Q: What does r²SCAN give for neutral v(N) in Zn₁₆GaGe₁₅N₃₂ (space group P1)?
A: The change in net spin moment caused by a single vacancy is 0.00 μ_B.

Q: What does r²SCAN give for neutral v(O) in Tl₂Ru₂O₇ (space group Fd-3m)?
A: The change in net spin moment caused by a single vacancy is 0.00 μ_B.

Q: What does r²SCAN give for neutral Va(V) in KIn₃Cr₂V₂Cl₁₂ (space group C2)?
A: The change in net spin moment caused by a single vacancy is 4.08 μ_B.

Task: estimate the r²SCAN result for neutral v(Te) in Sc₄GaTe₃ (space group P2/c).
Answer: change in net spin moment caused by a single vacancy 0.00 μ_B

Task: estimate the r2SCAN+rVV10 result for neutral v(Cl) in Tl₁₆La₇UCl₄₀ (space group Cm).
Answer: change in net spin moment caused by a single vacancy 1 μ_B

Task: estimate the r²SCAN result for neutral v(Fe) in FePt₈ (space group I4/mmm).
Answer: change in net spin moment caused by a single vacancy -6.48 μ_B

Task: estimate the r2SCAN+U result for neutral Va(Zn) in La₄Zn₂TaVO₁₂ (space group P-1).
Answer: change in net spin moment caused by a single vacancy -2 μ_B

Q: What does r2SCAN+U give for neutral v(O) in BaSr₃Fe₂Ti₂O₁₂ (space group P4/mmm)?
A: The change in net spin moment caused by a single vacancy is 1.81 μ_B.

Q: What does r2SCAN+rVV10 give for neutral v(Ag) in Li₃Ag₄Cd₆In₇S₂₀ (space group I-4)?
A: The change in net spin moment caused by a single vacancy is 0.00 μ_B.

Q: What does r²SCAN give for neutral v(N) in CrMoN₂ (space group P6₃/mmc)?
A: The change in net spin moment caused by a single vacancy is 0.34 μ_B.

Task: estimate the r2SCAN+rVV10 result for neutral v(Cu) in Cu₅In₁₇Se₂₈ (space group P1).
Answer: change in net spin moment caused by a single vacancy 0.52 μ_B

Q: What does r²SCAN give for neutral v(N) in Li₂₃Zr₁₂N₂₃ (space group P31m)?
A: The change in net spin moment caused by a single vacancy is 1 μ_B.

Q: What does r²SCAN give for neutral v(Ge) in ThGeO₄ (space group I4₁/amd)?
A: The change in net spin moment caused by a single vacancy is 0.00 μ_B.

Task: estimate the r²SCAN result for neutral v(Ir) in Ir₁₉Al₁₇Si₂₅ (space group Imm2).
Answer: change in net spin moment caused by a single vacancy 0.00 μ_B

Q: What does r2SCAN+U give for neutral v(O) in KLiMnAs₂O₆ (space group P2₁)?
A: The change in net spin moment caused by a single vacancy is 0.00 μ_B.

Task: estimate the HSE06 result for neutral v(O) in Ta₂Te₂O₁₁ (space group C2/c).
Answer: change in net spin moment caused by a single vacancy 0.00 μ_B

Q: What does r²SCAN give for neutral v(N) in Hf₁₃Mo₃N₁₆ (space group R3m)?
A: The change in net spin moment caused by a single vacancy is 0.00 μ_B.

Task: estimate the r²SCAN result for neutral Va(O) in Ni₃VW₂O₁₂ (space group P2/c).
Answer: change in net spin moment caused by a single vacancy 1.94 μ_B

Q: What does r2SCAN+rVV10 give for a neutral Hg vacancy in Th4AgHg (space group I422)?
A: The change in net spin moment caused by a single vacancy is 0.00 μ_B.

Q: What does r2SCAN+U give for neutral v(Mo) in Al₃MoO₆ (space group R3)?
A: The change in net spin moment caused by a single vacancy is 4 μ_B.

Task: estimate the r2SCAN+U result for neutral v(Mo) in Er₈WMo₇O₂₄ (space group P-1) (remark: 4f moments left out).
Answer: change in net spin moment caused by a single vacancy 4 μ_B

Q: What does r2SCAN+rVV10 give for neutral v(I) in Ba₁₀Au₃I₁₇ (space group P2₁/m)?
A: The change in net spin moment caused by a single vacancy is 1 μ_B.

Task: estimate the r²SCAN result for a neutral N vacancy in TiRe4N3 (space group P-6m2).
Answer: change in net spin moment caused by a single vacancy 0.00 μ_B

Task: estimate the r2SCAN+rVV10 result for a neutral Te vacancy in Sr4GeTe2 (space group Pbam).
Answer: change in net spin moment caused by a single vacancy 0.00 μ_B